* hexagonal SiC (carborundum) (P6̄m2): non-SCC DFTB (tight binding) energy relative to the R3m structure 1312 meV/atom